We ran r2SCAN+U on B2K3O6Pu in C2/m, No. 12 and found that its d_NN(B–O) is 1.38 Å, its d_NN(Pu–O) is 2.37 Å and its d_NN(K–O) is 2.68 Å. When KMn4O12P3 in Pnma, No. 62 is calculated with r2SCAN+U, the d_NN(P–O) is 1.52 Å, the d_NN(Mn–O) is 2.06 Å and the d_NN(K–O) is 2.68 Å. We ran r2SCAN+rVV10 on Cs2PdSTe in Imm2, No. 44 and found that its d_NN(Pd–S) is 2.44 Å, its d_NN(Pd–Te) is 2.62 Å and its d_NN(Cs–S) is 3.50 Å. We ran DFT (r2SCAN) on NNi2Sc6 in P2_1/c, No. 14 and found that its d_NN(Sc–N) is 2.20 Å and its d_NN(Sc–Ni) is 2.55 Å. We ran DFT (r2SCAN) on yttrium pentaborate in P2_1/c, No. 14 and found that its d_NN(B–O) is 1.36 Å and its d_NN(Y–O) is 2.29 Å. We ran r2SCAN+rVV10 on SbTe4Tl2U in P2/m, No. 10 and found that its d_NN(Sb–Te) is 3.11 Å, its d_NN(U–Te) is 3.15 Å and its d_NN(Tl–Te) is 3.40 Å. We ran r2SCAN+rVV10 on AgBaInTe3 in P2_1/m, No. 11 and found that its d_NN(In–Te) is 2.75 Å, its d_NN(Ag–Te) is 2.84 Å and its d_NN(Ba–Te) is 3.41 Å. When Cs3F5Pd in P4/mbm, No. 127 is calculated with DFT (r2SCAN), the d_NN(Pd–F) is 1.97 Å and the d_NN(Cs–F) is 2.90 Å. When Mo2Ta3 in I4/mmm, No. 139 is calculated with DFT (r2SCAN), the d_NN(Ta–Mo) is 2.76 Å. When Br8NpRbZn2 in R-3, No. 148 is calculated with r2SCAN+rVV10, the d_NN(Zn–Br) is 2.32 Å, the d_NN(Np–Br) is 2.90 Å and the d_NN(Rb–Br) is 3.82 Å. We ran DFT (r2SCAN) on CoSc3Zr in C2/m, No. 12 and found that its d_NN(Sc–Co) is 2.64 Å and its shortest Zr–Zr bond length is 3.08 Å. When K2MnNp2Se6 in C2/m is calculated with r2SCAN+rVV10, the d_NN(Mn–Se) is 2.76 Å, the d_NN(Np–Se) is 2.83 Å and the d_NN(K–Se) is 3.28 Å. We ran DFT (r2SCAN) on Sn6Ti6Zr in P6/mmm, No. 191 and found that its shortest Ti–Ti bond length is 2.83 Å, its d_NN(Ti–Sn) is 2.87 Å and its d_NN(Zr–Sn) is 2.99 Å. When B24Ce3La in P4/mmm, No. 123 is calculated with DFT (r2SCAN), the shortest B–B bond length is 1.65 Å, the d_NN(Ce–B) is 3.03 Å and the d_NN(La–B) is 3.04 Å. We ran r2SCAN+rVV10 on K2HfCl6 in P21/c and found that its d_NN(Hf–Cl) is 2.45 Å and its d_NN(K–Cl) is 3.13 Å. When Na3Gd(PO4)2 in P-1 is calculated with DFT (r2SCAN), the d_NN(P–O) is 1.52 Å, the d_NN(Na–O) is 2.27 Å and the d_NN(Gd–O) is 2.31 Å. When Au4Rb5 in P2_1/c, No. 14 is calculated with DFT (r2SCAN), the shortest Au–Au bond length is 2.86 Å and the d_NN(Rb–Au) is 3.38 Å. When IrScTi in P-62m, No. 189 is calculated with DFT (r2SCAN), the d_NN(Ti–Ir) is 2.50 Å and the d_NN(Sc–Ir) is 2.78 Å. When Ga9Ru2Y3 in Immm, No. 71 is calculated with DFT (r2SCAN), the shortest Ga–Ga bond length is 2.53 Å, the d_NN(Ru–Ga) is 2.61 Å, the d_NN(Y–Ru) is 2.98 Å and the d_NN(Y–Ga) is 3.05 Å. When Cu2SSe2Zr in C2/m, No. 12 is calculated with DFT (r2SCAN), the d_NN(Cu–S) is 2.24 Å, the d_NN(Cu–Se) is 2.38 Å and the d_NN(Zr–Se) is 2.59 Å. When BaPd6Si4 in P-6m2 is calculated with DFT (r2SCAN), the d_NN(Pd–Si) is 2.45 Å and the d_NN(Ba–Pd) is 3.23 Å. When CaPtNpO6 in P-31c is calculated with DFT (r2SCAN), the d_NN(Pt–O) is 2.02 Å, the d_NN(Np–O) is 2.08 Å and the d_NN(Ca–O) is 2.36 Å. When AlNiPd4 in Cmmm, No. 65 is calculated with DFT (r2SCAN), the d_NN(Ni–Pd) is 2.57 Å and the d_NN(Pd–Al) is 2.57 Å. We ran DFT (r2SCAN) on Na3PO4·3H2O in R3, No. 146 and found that its d_NN(H–O) is 0.99 Å, its d_NN(P–O) is 1.53 Å and its d_NN(Na–O) is 2.28 Å.